Calculated properties

Formula & Symmetry & Case & Theory & Remark & Result \\
\hline
C16H14K2N6O5 & C2 & - & HSE06 & - & calculated layer band gap 4.30 eV \\
MgCdZn2Te4 & I-42m & Co on Mg's site & r2SCAN+rVV10 with HSE06 band edges & further charges may be stable & emission width at 300 K (hole capture at charge -1) 0.23 eV \\
La3FeInS7 & P63 & - & r2SCAN & - & calculated band gap 0.79 eV \\
Cd$_{x}$Cr$_{1-x}$Se (x = 0.938) & P6$_{3}$mc, No. 186 & statistically disordered mixed crystal & r2SCAN+rVV10 & - & formation energy -0.70 eV/atom \\
BeZnSn$_{2}$As$_{4}$ & I-4, No. 82 & Cr incorporated on the Sn sublattice ($\mathrm{Cr_{Sn}}$), Wyckoff position 2d (0, 0.5, 0.75), growth conditions most favorable for the defect & r2SCAN with HSE06 band edges & - & formation energy with Fermi level at valence band top (charge 0) 1.28 eV; formation energy with Fermi level at valence band top (charge -1) 1.73 eV; formation energy with Fermi level at valence band top (charge -2) 2.83 eV \\
Zr$_{2}$InN & P6$_{3}$/mmc, No. 194 & N diffusing interstitially, path: the easiest that leads in all three directions & r2SCAN on a learned potential's paths & - & migration barrier in all three directions 2.63 eV \\
iridium ditelluride (IrTe$_{2}$) & P-1, No. 2 & - & r2SCAN+rVV10 & - & calculated layer band gap 0.00 eV \\
yttrium platinum antimonide (YPtSb) & F-43m, No. 216 & neutral Pt monovacancy ($\mathrm{V_{Pt}}$), μ_Pt at the Pt-rich limit & r2SCAN & - & unrelaxed formation energy 1.99 eV; change of net moment 0.0 μB \\
ordered Mg$_{0.25}$Hg$_{0.25}$Cd$_{0.5}$S (110) & I-42m, No. 121 & Cd$_{2}$S$_{2}$-terminated, with MgHgS$_{2}$ beneath, from the bulk band edges & r2SCAN+rVV10 & - & ionization potential 6.36 eV \\
YAu2Ga & P63/mmc & (10-10) surface, ending in 2 Ga over YAu2 & r2SCAN & - & work function 4.53 eV \\
Sr$_{2}$AlGeP & P2$_{1}$/m, No. 11 & Li incorporated on the Sr sublattice ($\mathrm{Li_{Sr}}$), 2e site, x = 0.18, y = 0.25, z = 0.4, in the growth limit that most favours the defect & r2SCAN+rVV10 with HSE06 band edges & - & formation energy with Fermi level at valence band top (charge +1) 2.36 eV; formation energy with Fermi level at valence band top (charge 0) 1.96 eV; formation energy with Fermi level at valence band top (charge -1) 1.97 eV \\
barium orthogermanate (Ba$_{2}$GeO$_{4}$) & P2$_{1}$/c, No. 14 & Ba monovacancy ($\mathrm{V_{Ba}}$), 4e site, x = 0.32, y = 0.66, z = 0.58, in the growth limit that most favours the defect & r2SCAN with HSE06 band edges & - & formation energy with Fermi level in mid gap 0.01 eV \\
monoclinic barium orthotitanate & - & Cr incorporated on the Ti sublattice ($\mathrm{Cr_{Ti}}$) & HSE06 & further charges may be stable & transition level above valence band (-1/-2) 4.98 eV; transition level below conduction band (-1/-2) 0.78 eV; transition level above valence band (-2/-4) 5.56 eV; transition level below conduction band (-2/-4) 0.21 eV \\
(Co$_{x}$Rh$_{1-x}$)$_{2}$Si (x = 0.25) & Pnma, No. 62 & statistically disordered mixed crystal & r2SCAN & - & volume 12.7 Å³/atom \\
Y$_{2}$CoRuO$_{6}$ (010) & P2$_{1}$/c, No. 14 & terminated by half a plane of O, with half a plane of O and Y beneath & r2SCAN+U & - & outer atoms move out from slab middle (O) -0.24 Å \\
α-copper(II) iodate (10-1) & - & terminated by O (out of IO), with O, I (out of IO) and IO beneath, from the bulk band edges & HSE06 & - & electron affinity 4.22 eV \\
beryllium diphosphide (BeP$_{2}$) & C2/c, No. 15 & Se incorporated on the P sublattice ($\mathrm{Se_{P}}$), Wyckoff site 8f, x = 0.17, y = 0.06, z = 0.92 & r2SCAN with HSE06 band edges & - & emission width at 300 K (hole capture at charge 0) 0.23 eV \\
W2O3(PO4)2 & Pnma & Cl on O's site, site 4c at 0.49 0.25 0.11, in the growth that favours it most & r2SCAN with HSE06 band edges & further charges may be stable & formation energy with Fermi level in mid gap -0.88 eV \\
NbP & I41md & dilute Ni solute & r2SCAN & it replaces Nb; with a chemical potential of -2.11 eV for the replaced atom & heat of solution from its element 1.46 eV \\
terbium antimonide (TbSb) & Fm-3m, No. 225 & (110) slab, terminated by half a plane of TbSb, with TbSb beneath & r2SCAN+rVV10 & - & outer atoms move out from slab middle (Tb) -0.27 Å; outer atoms move out from slab middle (Sb) 0.06 Å \\
frankdicksonite (barium fluoride) & - & (111) slab, F-terminated, with Ba beneath & r2SCAN & - & filled surface states above valence top 0.27 eV; tensile surface stress averaged over directions 0.8 N/m \\
SrLa$_{2}$O$_{4}$ & Fd-3m, No. 227 & Cl incorporated on the O sublattice ($\mathrm{Cl_{O}}$), growth conditions most conducive to defect formation & r2SCAN with HSE06 band edges & further charges may be stable & formation energy with Fermi level in mid gap -0.86 eV \\
Ba$_{6}$Si$_{2}$O (10-1) & P2$_{1}$/c, No. 14 & Ba-terminated, with Ba and Ba beneath, from the bulk band edges & r2SCAN & - & ionization potential 2.04 eV \\
tetragonal arsenic pentoxide (100) & - & O-terminated, with O and As beneath, from the bulk band edges & HSE06 & - & ionization potential 10.92 eV \\